Simulation summary

* ordered Hf$_{0.5}$Zr$_{0.5}$O$_2$ in P2$_1$/c: revPBE (remark: doubtful: it includes the strain energy of another functional's geometry) ΔE relative to Pc -12.02 meV per atom
* ordered Mg$_{0.5}$Zn$_{0.5}$O in P3m1: DFT (PBEsol) ΔE relative to Pc 1.32 meV per atom
* lutetium orthotantalate in P2/c: SevenNet-0 (machine-learned potential) ΔE relative to Pc -32.11 meV per atom
* ordered Hf$_{0.5}$Ti$_{0.5}$O$_2$ in P2$_1$/c: r2SCAN meta-GGA (remark: doubtful: it includes the strain energy of another functional's geometry) ΔE relative to Pc 24.58 meV per atom